SnGe₂N₄ [I4̄2d] by DFT-PBEsol → density 6.131 g/cm3, average nearest-neighbour interatomic distance 1.882 angstrom, a 7.016 angstrom, c-axis lattice parameter 7.042 angstrom, mean Sn–neighbor distance (4 nearest neighbors) 2.040 angstrom, mean Ge–neighbor distance (4 nearest neighbors) 1.857 angstrom
GaAlLa₁₂As₂ [I4/mmm] by DFT-PBE → density 6.692 g/cm3, average nearest-neighbour interatomic distance 3.448 angstrom, a 6.947 angstrom, c-axis lattice parameter 19.67 angstrom, mean Ga–neighbor distance (12 nearest neighbors) 3.496 angstrom, mean Al–neighbor distance (12 nearest neighbors) 3.499 angstrom
MgZnSiGeO6 [R3] by DFT-PBE → density 4.877 g/cm3, average nearest-neighbour interatomic distance 1.870 angstrom, a 4.924 angstrom, c-axis lattice parameter 13.93 angstrom, mean Ge–neighbor distance (6 nearest neighbors) 1.922 angstrom, mean Si–neighbor distance (6 nearest neighbors) 1.829 angstrom
TiHfPbSrO₆ [I4̄] by DFT-PBEsol → density 8.052 g/cm3, average nearest-neighbour interatomic distance 2.104 angstrom, a 5.619 angstrom, c-axis lattice parameter 8.062 angstrom, mean Sr–neighbor distance (12 nearest neighbors) 2.829 angstrom, mean Pb–neighbor distance (12 nearest neighbors) 2.830 angstrom
CdZnO2 [Cmmm] by DFT-PBEsol → density 6.029 g/cm3, average nearest-neighbour interatomic distance 2.014 angstrom, a 7.891 angstrom, b lattice parameter 8.699 angstrom, c-axis lattice parameter 3.367 angstrom, mean Cd–neighbor distance (4 nearest neighbors) 2.185 angstrom
Li2Mg [I4/mmm] by DFT-PBE → density 1.056 g/cm3, average nearest-neighbour interatomic distance 2.929 angstrom, a 3.432 angstrom, c-axis lattice parameter 10.20 angstrom, mean Mg–neighbor distance (12 nearest neighbors) 3.127 angstrom, mean Li–neighbor distance (12 nearest neighbors) 3.100 angstrom
Ga₃Li₂NaS₃Se₃ [P31m] by DFT-PBE → density 4.171 g/cm3, average nearest-neighbour interatomic distance 2.594 angstrom, a 6.394 angstrom, c-axis lattice parameter 6.512 angstrom, mean Li–neighbor distance (8 nearest neighbors) 2.911 angstrom, mean Na–neighbor distance (8 nearest neighbors) 2.938 angstrom
D03 W₃Ta by DFT-PBE → density 18.37 g/cm3, average nearest-neighbour interatomic distance 2.781 angstrom, a 6.422 angstrom, mean Ta–neighbor distance (8 nearest neighbors) 2.781 angstrom, mean W–neighbor distance (8 nearest neighbors) 2.781 angstrom